compound, functional, remark, result
I4/mmm Pa (110) deposited on I-42m Cu₂HgSiTe₄ (103), r²SCAN+rVV10, -, minimum atom–atom distance between film and substrate 2.66 angstrom; interface dipole potential step ΔV -0.88 eV
Ta₃Sn gate electrode on amorphous ZrO₂, DFT-r2SCAN, a learned potential made the glass, separated-electrode WF 4.246 eV; rigid work of separation 1.542 J/m^2